Simulation summary

ZrTa2GaC2 in P63mc / HISS / calculated energy gap: 0.00 eV
monoclinic Fe5Ga intermetallic in C2/m, No. 12, +2.4% uniaxial strain along [010], other dimensions held / r2SCAN meta-GGA (remark: without LO-TO splitting) / highest phonon wavenumber at q = 0 (without LO–TO splitting): 311 1/cm